Simulation summary

Compound; Symmetry; Case; Theory; Remark; Result
hydroxylated m-ZrO₂(1̄11) slab carrying 4.5 bridging OH per nm²; -; reaction butanal → C4H7O* + H* (as an enolate), 1.33 nm² supercell, gas pressure 10 Pa; transition-state theory on r2SCAN+rVV10; "this method missed its lab check on sticking probabilities; includes a rearrangement of the surface; with estimated vibrations"; "log10(A / s⁻¹) for the reaction from the adsorbed state at 250 °C 11.8; base-10 logarithm of the unimolecular rate constant from the adsorbed state in s⁻¹ at 250 °C 7.1"
BaAg₂; P6/mmm; crystal structure from r2SCAN; r2SCAN + Boltzmann transport with a constant mean free path; this method missed its lab check; "apparent Hall density at T = 295 K based on the magnitude of the average RH 0.817 ×10²² cm⁻³; ratio of Hall mobility to mean free path (in nm) at 295 K 3.36 cm²/(V s)"
GaAs; -; carbon replacing arsenic, q = -1, n_def = 1 × 10²⁰ cm⁻³, no scattering by free carriers; r2SCAN + T-matrix and Boltzmann transport; "this method missed its lab check on dopants that give free carriers; the defect's scattering is probably a little low"; "average phonon-defect scattering rate at 0.5 THz due to force-constant changes only 0.0037 ns⁻¹; average phonon-defect scattering rate at 1 THz due to force-constant changes only 0.11 ns⁻¹; average phonon-defect scattering rate at 1.5 THz due to force-constant changes only 1.2 ns⁻¹; average phonon-defect scattering rate at 2 THz due to force-constant changes only 11 ns⁻¹; average phonon-defect scattering rate at 3 THz due to force-constant changes only 68 ns⁻¹; average phonon-defect scattering rate at 4 THz due to force-constant changes only 13 ns⁻¹"
reaction Ti(CH3CH(CH3)O)2(NH3)* → Ti(CH3CH(CH3)O)(NH3)* + CH3CH(CH3)O* on N/Ti-terminated TiN(100); -; -; optB88-vdW//rev-vdW-DF2; this method puts whole depositions too far uphill; ΔE of reaction with adsorbates at infinite separation 1.47 eV
α-Al₂O₃; -; sodium replacing aluminum, q = -2, defect density 1×10²⁰ cm⁻³, without phonon-carrier scattering, orientational average; PBEsol (partly with r2SCAN force constants) + T-matrix and Boltzmann transport; "the same calculation in r2SCAN missed its lab check on dopants that give free carriers; the defect's scattering is probably a little low"; "relative decrease in lattice thermal conductivity κL at 300 K 14 %; excess thermal resistivity at 300 K 4.5 m K/kW"
InSb; -; germanium replacing antimony; DD-RSH-CAM; this method missed its lab check; "maximum stable charge state, q_max 0.00 e; lowest thermodynamically stable charge state -1 e"
am-InGaZnO₄; -; "H atom (neighbours In at 1.87 Å (which has 4 O), Zn at 1.88 Å (3 O), Zn at 2.23 Å (4 O); nearest O at 2.46 and 2.58 Å) at an O vacancy holding one H (charge +1; as H on metal; the missing O was bonded to 2 In and 2 Zn; nearest metals In at 2.0 Å, Zn at 2.2 Å, Zn at 2.2 Å, In at 2.6 Å and Zn at 3.2 Å)"; DFT (r2SCAN); "such values missed their lab check, which had only other elements; a learned potential made the glass"; "quadrupolar coupling C_Q(²H) -0.033 MHz; quadrupolar asymmetry parameter ηQ 0.81"
Ru(0001) (clean surface); -; "tetrakis(dimethylamido)hafnium adsorbed on a full inhibitor layer of CF3COOH (bound by CF3COOH → C2O2F3* + ½ H2; 6.3 per nm²), less one molecule per cell,, 1.57 nm² of surface per supercell"; transition-state theory on r2SCAN+rVV10; "not checked against measurements; the adsorbed precursor is ionized, so this holds only at about one per cell; with estimated vibrations"; "Ea(molecular desorption, 250 °C) in the Arrhenius rate law 0.77 eV; log10 of the pre-exponential factor for molecular desorption in s⁻¹ at 250 °C 19.1; log10 k_des (k_des in s⁻¹) for desorption of the intact molecule at 150 °C 9.9; log10 k_des (k_des in s⁻¹) for desorption of the intact molecule at 250 °C 11.7; log10 k_des (k_des in s⁻¹) for desorption of the intact molecule at 350 °C 12.9"
periodic stack of TiO₂ and ZrO₂ (001) layers sharing one rutile lattice; -; 1 and 3 cation planes in turn, stress-free, space group Cmmm, the ideal rutile cell's axes a ≤ b, single domain at 0 K and fixed strain; r2SCAN+rVV10 with PBEsol's Born charges and ε∞; "this method missed its lab check; undoped rutile TiO2 comes out much too soft"; "average static dielectric constant 67.0; cross-plane static dielectric constant κ 78.6; total (electronic + ionic) dielectric constant along a 61.2; static εr along b 61.2; static dielectric tensor component εcc 78.6"
gas-phase dissociative electron attachment e⁻ + TaMeCl2 → TaCl2⁻ + CH3; -; -; PBE0-D3(BJ)//ωB97X-D3(BJ); "not checked against measurements; a ground state's spin is unsure"; thermochemical threshold at 0 K 1.66 eV
Mo₃B₂; P4/mbm; crystal structure from r2SCAN; hybrid DFT (HSE06); -; "ρ₀λ product along a (constant mean free path approximation) 8.34 ×10⁻¹⁶ Ω m²; ρ₀λ product along c (constant mean free path approximation) 10.1 ×10⁻¹⁶ Ω m²; resistivity × mean free path (constant MFP, based on direction-averaged conductivity) 8.85 ×10⁻¹⁶ Ω m²"
hydroxylated monoclinic HfO2(-111), with 2.3 terminal OH, 2.3 bridging OH and 2.3 H2O per nm²; -; etch step *Hf + *OH + HF(g) → *Hf-F + H2O(g) (HF turning OH into H2O), 1.31 nm² cell; r2SCAN+rVV10; "not checked against measurements; a better way to the gas may need less"; max_(i<j) (Ej − Ei) along the reaction path, including desorption 1.18 eV
gaseous CHI3; -; name: triiodomethane; r2SCAN-D4//ωB97X-D3(BJ); this method's mean absolute error is over its lab check's limit; vertical ionization energy 8.67 eV
amorphous oxide with a metal composition of In:Ga:Zn = 5:1:3; -; Zn atom (bonded to 4 O at 1.90 to 1.99 Å), non-defective cell, melt-quench realization 1; LAK on r2SCAN geometries; "such values missed their lab check; a learned potential made the glass"; ⁶⁷Zn NMR quadrupolar coupling parameter C_Q -15.7 MHz
N on O's site in amorphous In-Ga-Zn oxide (In:Ga:Zn = 3:1:2); -; at an O site originally bonded to Ga at 1.85 Å, Zn at 2.02 Å, Zn at 2.05 Å, In at 2.11 Å; HSE06 (relaxed in HSE06); "a learned potential made the glass; not checked against measurements, and a related check on crystals missed; one site in one model; includes a lasting rearrangement of the glass"; effective U of the defect -0.62 eV
a-Ga-Zn-O (cation ratio Ga:Zn = 2:1); -; "O atom (bonded to 2 Ga and 1 Zn; 3.00 Å from the defect) at an O vacancy (charge +2; the missing O was bonded to 2 Ga and 2 Zn; nearest metals Ga at 1.8 Å, Zn at 2.3 Å, Zn at 2.6 Å, Ga at 2.6 Å and Zn at 3.0 Å)"; DFT (r2SCAN); "such values missed their lab check; a learned potential made the glass; includes a lasting rearrangement of the glass"; "¹⁷O quadrupolar coupling constant C_Q 5.33 MHz; quadrupolar asymmetry parameter ηQ 0.10"
(112̄0) 180° domain wall in wurtzite AlN; -; armchair inversion domain boundary, -2% biaxial strain perpendicular to the c axis; HSE06 on r2SCAN+rVV10 geometries; not checked against measurements; "domain wall formation energy (DWE) 319 mJ/m²; DW migration barrier (whole wall, one step) 369.9 mJ/m²"
α-quartz SiO₂; -; potassium interstitial, M_tot = 0 μ_B at q = +1, M_tot = 1 μ_B at q = 0; hybrid DFT (HSE06); "one charge is never the lowest (negative U); one vibration describes it poorly; such values missed their lab check"; "Huang–Rhys factor in charge state +1, starting from the geometry of charge state 0 140; effective harmonic phonon energy of the q = +1 potential energy curve in the +1/0 configuration coordinate diagram 22 meV; effective harmonic phonon energy of the q = 0 potential energy curve in the +1/0 configuration coordinate diagram 24 meV; 0 K emission peak width (FWHM) for capture of a VBM hole by the 0 charge state 0.68 eV"
ionizing collision of an electron with a free MgCl(OH) molecule producing Mg(OH) + Cl⁺ + 2e; -; -; ωB97M-V//ωB97X-D3(BJ); not checked against measurements; thermochemical threshold at 0 K 17.86 eV
3C-SiC; F4̄3m; manganese interstitial, each chemical potential set to the energy per atom of the pure element; hybrid DFT (HSE06); "a lower state may be missing; a hybrid suits this metal reservoir poorly; not checked against measurements"; "formation energy ΔEf with the Fermi level at the center of the bandgap 4.34 eV; stable charge state q at midgap EF 2 e; formation energy at the VBM for charge state +2 2.11 eV; formation energy at the VBM for charge state +1 3.54 eV"
gas-phase reaction SiMeCl3 + H2O → SiMeCl2(OH) + HCl; -; -; ωB97M(2)//PBE0-D3(BJ); "not checked against measurements; the barrier from the reactants' complex may be much higher"; enthalpy of activation, ΔH‡, at T = 298 K for a single step, with separated reactants as the zero of enthalpy 81.1 kJ/mol
extra Mo atom in OSG (SiCOH) with a CH3:Si ratio of 1:3; -; Fermi level at the middle of the band gap; DFT (r2SCAN); "not checked against measurements; the glass is a bond-switching model; a higher charge may be more stable"; q of the most stable charge state 1 e
gas-phase reaction Al(CH3CH(CH3)O)(CH3)2 + Si(CH3)(OSiH3)3 → Al(CH3)3 + Si(OSiH3)3(OCH(CH3)2); -; "second reactant: a molecular model of a methyl; surface modeled: a low-k organosilicate"; ωB97M-V//ωB97X-D3(BJ); "not checked against measurements; another of the model's groups binds in the highest saddle, which may lie too low"; ΔH‡(298 K) relative to separated reactants on the singlet surface 44.8 kJ/mol
the reaction CH2NH2* → CH2NH* + H* on Mo(321); -; -; harmonic transition-state theory on RPBE//rev-vdW-DF2; -; "base-10 logarithm of the forward reaction rate constant in s⁻¹ at 200 °C 1.2; base-10 logarithm of the forward reaction rate constant in s⁻¹ at 300 °C 3.1; base-10 logarithm of the forward reaction rate constant in s⁻¹ at 400 °C 4.5; base-10 logarithm of the per-site reverse rate constant in s⁻¹ at 300 °C and unit coverages -2.7"